Simulation summary

formula & symmetry & functional & remark & computed band gap [eV] & experiment \\
\hline
Ba₁₁(CN₂)₂N₆ & Pnn2 & HSE & - & 1.20 & - \\
Hg₄Se₃S & P3₂21 & HSE & - & 1.60 & - \\
PtSeS & P3m1 & r2SCAN+rVV10 & - & 0.24 & - \\
TlTeS & P21 & HSE & - & 1.18 & - \\
YMg₃Ga₂ & Immm & r²SCAN & - & 0.00 & - \\
zinc-blende MgTe & - & DD-r2SCANH with spin-orbit coupling & - & 3.80 & band gap = 3.4 eV (zincblende, direct, low temperature) \\
Ag₂CdSiTe₄ & I4̄2m & DD-RSH-CAM with spin-orbit coupling & - & 1.09 & - \\
Sr₈Bi₅I & I4̄ & HSE & - & 1.15 & - \\
Cu2CoSiO5 & C2/m & r2SCANh & - & 2.46 & - \\
La₂I₃Cl₃ & P6̄ & r²SCAN & - & 3.14 & - \\
Li₅NbO₅ & C2/m & r²SCAN & - & 3.58 & - \\
Pr₃TbO₆ & R3̄ & HSE & 4f levels left out & 5.35 & - \\
HgCd₂S₃ & Cmc2₁ & HSE & - & 1.61 & - \\
MgScAlO4 & R3m & DD-r2SCANH & - & 7.68 & - \\
ScMg₂Sn & P4/mmm & r²SCAN & - & 0.00 & - \\
Ti₄CN₃ & R3̄m & r²SCAN & - & 0.00 & - \\
Sr₃VO₆ & Cmc2₁ & HSE & - & 2.32 & - \\
PbAl₄O₇ & Pmn2₁ & r²SCAN & - & 4.22 & - \\
AgCuZnGeTe₄ & I4̄ & HSE & - & 0.42 & - \\
SrNdAlO4 & I4mm & DD-RSH-CAM & 4f levels left out & 6.02 & - \\
δ′-LiAl₃ & Pm3̄m & r²SCAN & - & 0.00 & - \\
defect chalcopyrite HgAl₂S₄ & - & HSE & - & 3.13 & - \\
ZnInGeAs₃ & Cm & r2SCAN+rVV10 & - & 0.00 & - \\
Sm2InH2 & I4/mmm & HSE06+D3 & 4f levels left out & 0.00 & - \\